{"formula": "Na2BaNpF8", "sg": "I-4m2", "xc": "r²SCAN+U", "average partial charge on sodium by Bader partitioning [e]": 0.92, "average partial charge on barium by Bader partitioning [e]": 1.71, "average partial charge on neptunium by Bader partitioning [e]": 2.83, "average partial charge on fluorine by Bader partitioning [e]": -0.80}